First-principles data

compound, symmetry, case, functional, calculated electronic band gap [eV], lab value
rock-salt lead telluride, Fm-3m, P = 3 GPa, GLLB-SC, 1.10, PbTe (Fm-3m) at ambient pressure: band gap 0.32 eV (direct)